DFT results

Compound & Case & Method & Remark & Initial-state O 1s binding energy relative to the average for oxygen in the defect-free film [eV] & Initial-state O 1s core-level binding energy shift relative to the same atom in the defect-free structure [eV] \\
\hline
non-crystalline InGaZnO$_4$ & O atom (bonded to 2 In, 1 Ga and 1 Zn; 3.20 Å from the defect) at an O vacancy (charge 0; the missing O was bonded to 1 In, 1 Ga and 2 Zn; nearest metals Ga at 1.5 Å, Zn at 1.7 Å, In at 2.3 Å, Zn at 2.6 Å and Zn at 3.3 Å) & DFT-r2SCAN & not checked against measurements; a learned potential made the glass; with the core hole its sign may differ & 0.79 & 0.04 \\